Calculated properties

compound, space group, theory, remark, energy relative to the Pnma structure [meV/atom]
WP, P63/mmc, RPA@r2SCAN, -, 743.6
TiPdGe, P-6m2, OFR2, doubtful: it includes the strain energy of another functional's geometry, 78.13
ZrRuSi, Imm2, LDA, doubtful: it includes the strain energy of another functional's geometry, 247.0
TiPtSi, "P-62m, no. 189", r2SCAN+rVV10, -, 45.46
SnBr2, P42/mnm, revTPSS, doubtful: it includes the strain energy of another functional's geometry, 31.34
zinc blende VS, -, r2SCAN, doubtful, 102.0
WN, "P6_3mc, no. 186", SCAN, doubtful: it includes the strain energy of another functional's geometry, 130.8
Ni2Ge, "P-62m, no. 189", MS1, doubtful: it includes the strain energy of another functional's geometry, 3.01
HfSi, "Fm-3m, no. 225", rSCAN, doubtful: it includes the strain energy of another functional's geometry, 238.9
LaAu, R-3m, HSE06, doubtful: it includes the strain energy of another functional's geometry, 167.2